Within hybrid DFT (HSE06), B2 AuLu (space group Pm-3m) (r2SCAN structure) is found to have a ρλ at constant λ of 10.8 ×10⁻¹⁶ Ω m². hcp Mg was studied in DFT (r2SCAN) (remark: not checked against measurements), where its ρλ along the a axis at constant λ equals 10.9 ×10⁻¹⁶ Ω m², its ρ₀λ product along c (constant mean free path approximation) equals 9.75 ×10⁻¹⁶ Ω m² and its ρλ averaged over directions at constant λ equals 10.5 ×10⁻¹⁶ Ω m². Within r²SCAN+SOC, LaRh3Si2 (space group P6/mmm) (remark: not checked against measurements; the lattice has imaginary phonons at 295 K in one or more functionals) is found to have a ρλ along the a axis at constant λ of 41.4 ×10⁻¹⁶ Ω m², a ρ₀λ product along c (constant mean free path approximation) of 8.29 ×10⁻¹⁶ Ω m² and a ρλ averaged over directions at constant λ of 17.8 ×10⁻¹⁶ Ω m². AgCa2Pd2 (space group Immm) (r2SCAN structure, axes a < b < c) was studied in DFT-PBEsol, where its ρλ along the a axis at constant λ equals 15.2 ×10⁻¹⁶ Ω m², its b-axis ρ₀λ figure of merit in the constant-mean-free-path approximation equals 15.2 ×10⁻¹⁶ Ω m², its ρ₀λ product along c (constant mean free path approximation) equals 21.8 ×10⁻¹⁶ Ω m² and its resistivity times electron mean free path (same λ for all states, from the directional mean of the conductivity) equals 16.9 ×10⁻¹⁶ Ω m². Within DFT (r2SCAN), As4MgRh6 (space group P-6m2) (r2SCAN structure) is found to have a ρλ along the a axis at constant λ of 22.7 ×10⁻¹⁶ Ω m², a ρ₀λ product along c (constant mean free path approximation) of 21.5 ×10⁻¹⁶ Ω m² and a resistivity times electron mean free path (same λ for all states, from the directional mean of the conductivity) of 22.3 ×10⁻¹⁶ Ω m². Within r²SCAN+SOC, CsCl-type AlOs (remark: not checked against measurements) is found to have a ρλ at constant λ of 6.09 ×10⁻¹⁶ Ω m². Within hybrid DFT (HSE06), BaGa4 (space group I4/mmm) (r2SCAN structure) is found to have a ρλ along the a axis at constant λ of 17.7 ×10⁻¹⁶ Ω m², a ρ₀λ product along c (constant mean free path approximation) of 33.8 ×10⁻¹⁶ Ω m² and a resistivity times electron mean free path (same λ for all states, from the directional mean of the conductivity) of 21.0 ×10⁻¹⁶ Ω m². TiPt8 (space group I4/mmm) was studied in TASK (remark: not checked against measurements), where its ρλ along the a axis at constant λ equals 7.95 ×10⁻¹⁶ Ω m², its ρ₀λ product along c (constant mean free path approximation) equals 7.04 ×10⁻¹⁶ Ω m² and its ρλ averaged over directions at constant λ equals 7.62 ×10⁻¹⁶ Ω m². Within DFT (r2SCAN), LiPt3B (space group P-62m) (r2SCAN structure) is found to have a ρλ along the a axis at constant λ of 27.0 ×10⁻¹⁶ Ω m², a ρ₀λ product along c (constant mean free path approximation) of 6.37 ×10⁻¹⁶ Ω m² and a resistivity times electron mean free path (same λ for all states, from the directional mean of the conductivity) of 13.0 ×10⁻¹⁶ Ω m². cuprostibite (Cu2Sb) was studied in RPBE (remark: not checked against measurements), where its ρλ along the a axis at constant λ equals 11.1 ×10⁻¹⁶ Ω m², its ρ₀λ product along c (constant mean free path approximation) equals 12.8 ×10⁻¹⁶ Ω m² and its ρλ averaged over directions at constant λ equals 11.6 ×10⁻¹⁶ Ω m². Within hybrid DFT (HSE06), B2OsY (space group Pnma) (r2SCAN structure, axes b < a < c) is found to have a ρλ along the a axis at constant λ of 36.5 ×10⁻¹⁶ Ω m², a b-axis ρ₀λ figure of merit in the constant-mean-free-path approximation of 46.4 ×10⁻¹⁶ Ω m², a ρ₀λ product along c (constant mean free path approximation) of 52.6 ×10⁻¹⁶ Ω m² and a resistivity times electron mean free path (same λ for all states, from the directional mean of the conductivity) of 44.2 ×10⁻¹⁶ Ω m². In2Sr (space group P63/mmc) (r2SCAN structure) was studied in DFT-PBEsol, where its ρλ along the a axis at constant λ equals 54.5 ×10⁻¹⁶ Ω m², its ρ₀λ product along c (constant mean free path approximation) equals 122 ×10⁻¹⁶ Ω m² and its resistivity times electron mean free path (same λ for all states, from the directional mean of the conductivity) equals 66.8 ×10⁻¹⁶ Ω m². Within r²SCAN+SOC, HgMg3 (space group R32) (r2SCAN structure) is found to have a ρλ along the a axis at constant λ of 19.1 ×10⁻¹⁶ Ω m², a ρ₀λ product along c (constant mean free path approximation) of 19.6 ×10⁻¹⁶ Ω m² and a resistivity times electron mean free path (same λ for all states, from the directional mean of the conductivity) of 19.3 ×10⁻¹⁶ Ω m². MoNiP2 (space group P63/mmc) (r2SCAN structure) was studied in r²SCAN+SOC, where its ρλ along the a axis at constant λ equals 21.2 ×10⁻¹⁶ Ω m², its ρ₀λ product along c (constant mean free path approximation) equals 20.7 ×10⁻¹⁶ Ω m² and its resistivity times electron mean free path (same λ for all states, from the directional mean of the conductivity) equals 21.0 ×10⁻¹⁶ Ω m². Within LAK, BaSn (space group Cmcm) (r2SCAN structure, axes c < a < b) is found to have a ρλ along the a axis at constant λ of 103 ×10⁻¹⁶ Ω m², a b-axis ρ₀λ figure of merit in the constant-mean-free-path approximation of 293 ×10⁻¹⁶ Ω m², a ρ₀λ product along c (constant mean free path approximation) of 64.0 ×10⁻¹⁶ Ω m² and a resistivity times electron mean free path (same λ for all states, from the directional mean of the conductivity) of 104 ×10⁻¹⁶ Ω m². AgPb3Zr5 (space group P63/mcm) (r2SCAN structure) was studied in DFT (r2SCAN), where its ρλ along the a axis at constant λ equals 42.2 ×10⁻¹⁶ Ω m², its ρ₀λ product along c (constant mean free path approximation) equals 10.8 ×10⁻¹⁶ Ω m² and its resistivity times electron mean free path (same λ for all states, from the directional mean of the conductivity) equals 21.4 ×10⁻¹⁶ Ω m². Ga5Ta6 (space group P63/mmc) (r2SCAN structure) was studied in DFT (r2SCAN), where its ρλ along the a axis at constant λ equals 23.8 ×10⁻¹⁶ Ω m², its ρ₀λ product along c (constant mean free path approximation) equals 17.5 ×10⁻¹⁶ Ω m² and its resistivity times electron mean free path (same λ for all states, from the directional mean of the conductivity) equals 21.3 ×10⁻¹⁶ Ω m². Within r²SCAN+SOC, breithauptite (NiSb) (space group P63/mmc) (remark: not checked against measurements) is found to have a ρλ along the a axis at constant λ of 10.0 ×10⁻¹⁶ Ω m², a ρ₀λ product along c (constant mean free path approximation) of 10.6 ×10⁻¹⁶ Ω m² and a ρλ averaged over directions at constant λ of 10.2 ×10⁻¹⁶ Ω m². δ′-NNb (space group P63/mmc) (r2SCAN structure) was studied in LAK, where its ρλ along the a axis at constant λ equals 31.5 ×10⁻¹⁶ Ω m², its ρ₀λ product along c (constant mean free path approximation) equals 22.4 ×10⁻¹⁶ Ω m² and its resistivity times electron mean free path (same λ for all states, from the directional mean of the conductivity) equals 27.7 ×10⁻¹⁶ Ω m². FeB-type NiY (r2SCAN structure, axes b < c < a) was studied in LAK, where its ρλ along the a axis at constant λ equals 13.5 ×10⁻¹⁶ Ω m², its b-axis ρ₀λ figure of merit in the constant-mean-free-path approximation equals 11.7 ×10⁻¹⁶ Ω m², its ρ₀λ product along c (constant mean free path approximation) equals 26.8 ×10⁻¹⁶ Ω m² and its resistivity times electron mean free path (same λ for all states, from the directional mean of the conductivity) equals 15.3 ×10⁻¹⁶ Ω m². Within hybrid DFT (HSE06), Hf6NiSb2 (space group P-62m) (r2SCAN structure) is found to have a ρλ along the a axis at constant λ of 115 ×10⁻¹⁶ Ω m², a ρ₀λ product along c (constant mean free path approximation) of 6.88 ×10⁻¹⁶ Ω m² and a resistivity times electron mean free path (same λ for all states, from the directional mean of the conductivity) of 18.4 ×10⁻¹⁶ Ω m². Within r²SCAN+SOC, BaMg4Si3 (space group P4/mmm) (r2SCAN structure) is found to have a ρλ along the a axis at constant λ of 100 ×10⁻¹⁶ Ω m², a ρ₀λ product along c (constant mean free path approximation) of 167 ×10⁻¹⁶ Ω m² and a resistivity times electron mean free path (same λ for all states, from the directional mean of the conductivity) of 116 ×10⁻¹⁶ Ω m². Within DFT-PBEsol, Ir3Lu5 (space group P63/mcm) (r2SCAN structure) is found to have a ρλ along the a axis at constant λ of 27.8 ×10⁻¹⁶ Ω m², a ρ₀λ product along c (constant mean free path approximation) of 26.8 ×10⁻¹⁶ Ω m² and a resistivity times electron mean free path (same λ for all states, from the directional mean of the conductivity) of 27.5 ×10⁻¹⁶ Ω m². Within hybrid DFT (HSE06), CaRh6As4 (space group P-6m2) (r2SCAN structure) is found to have a ρλ along the a axis at constant λ of 19.5 ×10⁻¹⁶ Ω m², a ρ₀λ product along c (constant mean free path approximation) of 18.2 ×10⁻¹⁶ Ω m² and a resistivity times electron mean free path (same λ for all states, from the directional mean of the conductivity) of 19.1 ×10⁻¹⁶ Ω m². Ca2Li2O10Ta3 (space group I4/mmm) (r2SCAN structure) was studied in LAK, where its ρλ along the a axis at constant λ equals 29.6 ×10⁻¹⁶ Ω m², its ρ₀λ product along c (constant mean free path approximation) equals 1550 ×10⁻¹⁶ Ω m² and its resistivity times electron mean free path (same λ for all states, from the directional mean of the conductivity) equals 44.0 ×10⁻¹⁶ Ω m². Within DFT-PBEsol, B2 HfRu (r2SCAN structure) is found to have a ρλ at constant λ of 21.7 ×10⁻¹⁶ Ω m². Ca4H12Rh3 (space group Im-3m) (r2SCAN structure) was studied in hybrid DFT (HSE06), where its ρλ at constant λ equals 20.9 ×10⁻¹⁶ Ω m². Within RPBE, B2 AuZn (remark: not checked against measurements; the lattice has imaginary phonons at 295 K in one or more functionals) is found to have a ρλ at constant λ of 8.49 ×10⁻¹⁶ Ω m². Within r²SCAN+SOC, Ru2Al3 (space group I4/mmm) (r2SCAN structure) is found to have a ρλ along the a axis at constant λ of 13.8 ×10⁻¹⁶ Ω m², a ρ₀λ product along c (constant mean free path approximation) of 33.7 ×10⁻¹⁶ Ω m² and a resistivity times electron mean free path (same λ for all states, from the directional mean of the conductivity) of 17.2 ×10⁻¹⁶ Ω m². Ir3Sn7 (space group Im-3m) (r2SCAN structure) was studied in LAK (remark: its Fermi surface is small, so slight doping could change this greatly), where its ρλ at constant λ equals 507 ×10⁻¹⁶ Ω m². Within LAK, γ-CMo (space group P-6m2) (r2SCAN structure) is found to have a ρλ along the a axis at constant λ of 16.7 ×10⁻¹⁶ Ω m², a ρ₀λ product along c (constant mean free path approximation) of 22.0 ×10⁻¹⁶ Ω m² and a resistivity times electron mean free path (same λ for all states, from the directional mean of the conductivity) of 18.1 ×10⁻¹⁶ Ω m². In2LiRu (space group Fm-3m) (r2SCAN structure) was studied in hybrid DFT (HSE06), where its ρλ at constant λ equals 9.73 ×10⁻¹⁶ Ω m².